DFT results

Calculations on V5Co (P2/m) with DFT-HSE06 yield a theoretical band-gap energy of 0.00 eV.
With SCAN0, we obtain for SnIn2MgO6 (R3) (+1% strain along [1-100], no Poisson relaxation) a theoretical band-gap energy of 4.44 eV.
With PBEsol+D3(BJ), we obtain for Ag4TeS7 (P1) a theoretical band-gap energy of 1.07 eV.
Calculations on NaKS (P6_3/mmc) with DFT-HSE06 yield a theoretical band-gap energy of 3.28 eV.
With sX-LDA, we obtain for Ca2OsO6 (P-3) a theoretical band-gap energy of 1.30 eV.
With DFT-HSE06, we obtain for SnPt2Ti2Si (P-4m2) a theoretical band-gap energy of 1.44 eV.
With DFT-HSE06, we obtain for ZrGe2C3 (Imm2) (on the lattice of ZrSi2C3) a theoretical band-gap energy of 1.37 eV.
Calculations on ZnKSO4F (C2/c) with GW (G0W0 from r²SCAN) yield a theoretical band-gap energy of 7.35 eV.